First-principles data

As4Te5 [P21/m] / HSE06+D3 / calculated band gap 1.4 eV
triclinic C18H8B2N4O4 [P-1], pressure: 2 GPa / HSE06+D3(BJ) / calculated band gap 1.0 eV